DFT results

* Ba3Mg2As4 in C2/m: SevenNet-l3i5 (machine-learned potential) enthalpy of formation -1.01 eV/atom